With DFT (PBEsol), we obtain for Ti2WNi (space group Fm-3m) (under uniaxial strain of +1.5% in the [001] direction, other dimensions fixed) a lowest optical-branch frequency at the BZ center (negative for an imaginary mode) of 180.8 cm^-1.
With HSE06 hybrid DFT, we obtain for AgGaO2 (space group I-42d) ([110] axis strained uniaxially by +2.4%) a unit cell dimension a of 5.167 Å, a unit-cell edge length c of 8.236 Å, a density ρ of 6.333 g/cm³, an average nearest-neighbour interatomic distance of 1.981 Å, a minimum first-shell distance around Ga of 1.846 Å and a maximum distance from Ga to its first-shell neighbors of 1.848 Å.
Calculations on YScAg4 (space group C2/m) ((010) in-plane biaxial strain of +1.5%) with DFT (PBEsol) (remark: without LO-TO splitting) yield a highest-frequency Γ mode without LO–TO splitting of 219 cm^-1.
Calculations on PtZn2Ga (space group P63/mmc) with HSE06 hybrid DFT (remark: without LO-TO splitting) yield a highest-frequency Γ mode without LO–TO splitting of 236 cm^-1.